First-principles data

Formula  Space group  System  experimental value  Theory  Remark  Result
VTaO4  Cmmm  -  -  DFT (LDA)  -  density of states N(E) averaged over approximately E_F ± 0.2 eV 0.580 states/eV per atom; spin polarization P close to the Fermi level 85.41 %; largest local magnetic moment (spin contribution) 1.264 μ_B
BaCaHf2O6  Pmm2  at 4 GPa  -  PBE0  -  calculated bandgap 6.13 eV
hcp Ni  P63/mmc  external pressure of 4.5 GPa  -  DFT-r2SCAN  doubtful  mean Fermi speed 2.518 10⁵ m/s
LiSrLaHf3O9  P3m1  -  -  SevenNet-0 (machine-learned potential)  -  minimum optical phonon frequency ω_min at the Γ point (imaginary modes negative) -163.5 cm-1
In2GaSbAs2  Cm  -  -  rSCAN  doubtful: it includes the strain energy of another functional's geometry  E_f -0.32 eV per atom
marcasite-type FeP2  Pnnm  -  -  DFT-PBEsol  -  V/N 12.3 Å³/atom
ordered Sn0.5Si0.5O2  P21  external pressure of 4.5 GPa  -  DFT-PBE  -  maximum distance from Si to its first-shell neighbors 1.649 Å; ΔV/V -19.85 %
Cu2InGaO4  P-6m2  -  -  r2SCAN+D4  -  V/N 12.2 Å³/atom
Hf2S  P63/mmc  -  a = 3.37, c = 11.79 Å (anti-2Ha-NbS2 type), density 11 g/cm³ (x-ray)  DFT-PBE  -  cell parameter a 3.386 Å; lattice constant c 11.81 Å; volumetric mass density 11.02 g/cm3; mean distance to the closest neighbouring atom 2.633 Å; shortest bond length from S to its first coordination sphere 2.633 Å; maximum distance from S to its first-shell neighbors 2.633 Å
ordered Mg0.5Zn0.5Si0.5Ge0.5O3  R3  (0001) plane strained biaxially by +1.5%  -  DFT-PBEsol  doubtful  hole conductivity effective mass (directional harmonic mean) 3.247 m0
Pb2Si3CGe4  R3m  external pressure of 1.5 GPa  -  DFT-PBEsol  -  ΔV/V -2.263 %
GaH2F  P4/mmm  -  -  DFT-PBEsol  without LO-TO splitting  highest-frequency Γ mode without LO–TO splitting 1741 cm-1